{"compound": "low-density amorphous InGaZnO₄ (5.24 g/cm³)", "system": "In atom (neighbours O at 2.00, 2.06, 2.11 and 2.14 Å; nearest metal Zn at 2.91 Å; 2.48 Å from the defect) at an O vacancy (charge +1; the missing O was bonded to 2 In and 1 Zn; nearest metals Zn at 1.9 Å, In at 2.3 Å, In at 2.5 Å, Ga at 3.1 Å and Ga at 3.8 Å)", "method": "DFT (r2SCAN)", "remark": "a learned potential made the glass; this form is never the stable one in HSE06", "l = 0 component of the spin population in the atom's PAW augmentation sphere [electrons]": 0.003, "on-site p spin magnetisation within the PAW radius [electrons]": 0.001, "d spin density integrated over the atom's PAW sphere [electrons]": 0.002}